Calculated properties

Formula, Symmetry, Case, Functional, Remark, Calculated band gap [eV], measured
orthorhombic TaNb₂W₂Mo, "Cmmm, no. 65", -, r2SCAN, -, 0.00, -
indium monoantimonide, -, "thin (110)-oriented layer, about 8 Å thick, with P for the outermost Sb", HSE06, -, 0.00, -
monoclinic Pd₈As₂P, "C2/m, no. 12", "(100) surface plane, 6.7 Å film", r2SCAN, -, 0.00, -
orthorhombic La₆In₂GaGe, "F222, no. 22", -, HSE03, -, 0.00, -
monoclinic strontium indium oxide, "P2₁/m, no. 11", -, DSH, -, 4.84, "SrIn2O4 (tunnel structure, Pnma): band gap 3.6 eV"
NbSn2S4Se2, C2/m, -, HSE06+D3(BJ), -, 0.00, -
hexagonal YScPt, "P-62m, no. 189", "(10-10) surface plane, 6.1 Å film", HSE06, -, 0.00, -
tetragonal Cu₂ZnBr₄, "I-42m, no. 121", "(101) surface plane, 14.9 Å film", LDA, -, 1.67, -
rhombohedral Al₄Ti₃O₁₂, "R-3, no. 148", -, AM05, -, 2.66, -
rhombohedral CdHgS₂, "R-3m, no. 166", "(10-10) surface plane, 7.1 Å film", HSE06, -, 1.20, -
monoclinic Ga₃NPSb, "Cm, no. 8", -, HSE06, -, 0.00, -
monoclinic Ca₂Pd₂AsP, "Cm, no. 8", -, r2SCAN, -, 0.00, -
hexagonal Sr₆CuAg₅Zn₆, "P-62m, no. 189", -, WC, -, 0.00, -
orthorhombic La₂Ni₂Ga, "Cmmm, no. 65", "(100) surface plane, 5.9 Å film", HSE06, -, 0.00, -
monoclinic PbCuF₄, "C2/m, no. 12", "(010) surface plane, 11.5 Å film", PBEsol, doubtful: the gap is so narrow that the bands may be crossed or inverted, 0.03, -
tetragonal Al₃AsSb₂, "I-4m2, no. 119", "(100) surface plane, 8.5 Å film", HISS, -, 1.57, -